Computed values

compound, symmetry, case, method, remark, result
gaseous FeI(CO)3, -, name: tricarbonyliodoiron, binary-encounter-Bethe (BEB) theory on G0W0 levels//ωB97X-D3(BJ), not checked against measurements; a ground state's spin is unsure, total ionization cross section at an incident electron energy of 70 eV 17.5 Å²; total ionization cross section at an incident electron energy of 100 eV 17.6 Å²; total ionization cross section at an incident electron energy of 200 eV 14.9 Å²; total ionization cross section at an incident electron energy of 500 eV 9.28 Å²; total ionization cross section at an incident electron energy of 1000 eV 5.78 Å²
pseudomorphic Al0.25Ga0.75N on GaN(0001), -, N atom (bonded to 1 Al at 1.90 Å and 3 Ga at 1.94 to 1.97 Å; 3.2 Å from the defect's centre; 1.6 Å into the Al0.25Ga0.75N from the interface at the N face (000-1) of GaN) at an N vacancy (charge +1; 1.6 Å into the Al0.25Ga0.75N from the interface at the N face (000-1) of GaN) in a stack, HSE06 ΔSCF, atoms' shifts narrowly missed their lab check; one small model of the interface; the alloy is an ordered stand-in; includes this model's interface dipole, N 1s binding energy shift referenced to the average in the interior of defect-free GaN 0.28 eV
"hydroxylated m-HfO2(-111) (terminal OH: 2.3 nm⁻², bridging OH: 2.3 nm⁻²) plus 0.8 nm⁻² HF", -, "recoil ejection of F from the surface, outward normal impulse on the fluorine atom, bound to 1 surface hafnium atom and recessed 0.16 Å from the highest atom, recoil energy 8.036 eV, one trajectory in a 1.31 nm² cell at 0 K", r2SCAN molecular dynamics, -, F rise (t = 6.12 fs) 0.54 Å; F rise (t = 12.89 fs) 1.07 Å; F rise (t = 19.12 fs) 1.52 Å; F rise (t = 27.3 fs) 2.05 Å; F rise (t = 36.16 fs) 2.59 Å; F rise (t = 43.66 fs) 3.01 Å
TiAl3 intermetallic, I4/mmm, "Y impurity, element-rich limits at μ_i = μ_i(pure element) or where a vacancy formation energy reaches zero, other compounds neglected", RPBE on r2SCAN geometries, the same calculation in r2SCAN missed its lab check, "activation energy for Al-vacancy-mediated diffusion at equilibrium under Ti-rich conditions, referenced to the most stable site 2.76 eV; activation energy for Al-vacancy-mediated diffusion at equilibrium under Al-rich conditions, referenced to the most stable site 5.17 eV"
rhombohedral BaTiO3, R3m, niobium dopant on a barium site (NbBa), r2SCAN with HSE06 band edges, a lower state may be missing; a further charge may be stable, minimum stable charge q_min 1 e
2H-WS2, -, "vacancy–hydrogen complex (V_W–H_i), 2H polytype, at the measured lattice, charge -1, Cs symmetry, local vibrational mode: the 2nd highest of 3, a bend or wag of H across its bond to S", PBEsol, the ground state's spin is unsure, ν_harm 665 cm^-1
a shorted capacitor of polar (Pca21) Hf0.5Zr0.5O2 (001) between O-ended RuO2(100) electrodes, -, "8 cation planes thick, ordered alloy, rutile RuO2 strained to fit the film, abrupt single-domain model, polarization counted from cubic fluorite, with 1 O removed for each outermost cation at its top interface, polarized away from the top interface, at the interface that the polarization points toward", r2SCAN+rVV10, not checked against measurements; an electrode reconstructed; the film reconstructed here, density of atomic contacts across the interface between film-side Hf and electrode-side O 5.0 per nm²; minimum Hf(film)–O(electrode) interatomic distance d_min 2.01 Å; average Hf(film)–O(electrode) bond length 2.08 Å; density of atomic contacts across the interface between film-side Hf and electrode-side Ru 7.6 per nm²; minimum Hf(film)–Ru(electrode) interatomic distance d_min 2.68 Å; average Hf(film)–Ru(electrode) bond length 3.32 Å
α-cristobalite SiO2(101) with 4.9 single silanols per nm², -, "band of the Si-O stretch of OH bonded to Si (mixed with the motion of the slab's own bonds; the lower in wavenumber of 2 such; one mode per cell) at the reacting site after the step O-H* + SiH3(NiPr2) → O-SiH3* + HNiPr2, 1.6 nm² cell", rev-vdW-DF2, another conformer than in r2SCAN+rVV10; the product may have lower forms, average interatomic distance in the bonds that stretch 1.644 Å
"molecular O2 trapped interstitially in an amorphous In/Ga/Zn oxide, In:Ga:Zn = 1:4:1", -, -, HSE06 (relaxed in HSE06), a learned potential made the glass; not checked against measurements; it may sooner change its charge at most sites; a lower hop is often missed; one hop doesn't show how mobile it is, standard deviation of the lowest single-hop O2 migration barrier over void-adjacent sites in charge state 0 0.82 eV
niobium silicide NbSi2, P6_222, "isolated [10-10] wire in vacuum, 0.82 nm in diameter,, 30-atom Nb10Si20 repeat unit", r2SCAN, "magnetic here, unlike the bulk, perhaps spuriously; its moments gain little, and may vanish with more k-points", max. site magnetic moment 0.21 Bohr magnetons; min. on-site moment μ_min (negative if antiparallel to μ_max) 0.00 Bohr magnetons; summed site magnetic moments Σm_i per 30-atom cell 1.52 Bohr magnetons
bare GaN(10-10), -, "Cl atom (bonded to Cl, and to Ga of the surface) of intact adsorbed Cl2, coverage 1.01 per nm²", PBEsol ΔSCF on r2SCAN+rVV10 geometries, "not checked against measurements; at best metastable, as a reacted form is lower; less sure, as electrons probably drifted into a level that the hole pulls down", Cl 2p3/2 BE shift (reference: Cl attached to Cl in Cl2 vapor) -3.20 eV
layered hexagonal (held flat) Al0.75Sc0.25N with Mg on 4.17% of the cation sites and Si on 4.17% of the cation sites, -, "stress-free, one quasi-random Al32Sc12Si2Mg2N48 cell", HSE06 on r2SCAN+rVV10 geometries, not checked against measurements, "valence-band maximum relative to that of the wurtzite phase, aligned at the anions 1.10 eV; ΔE_c relative to wurtzite (anion-aligned) -0.17 eV"